Simulation summary

Formula; Space group; Theory; Reflectivity at 450 nm [%]; Reflectivity at 550 nm [%]; Reflectivity at 633 nm [%]; Reflectivity at 650 nm [%]
intermetallic Zr3Pt2CuAl3; #189; r²SCAN; 56; 56; 60; 61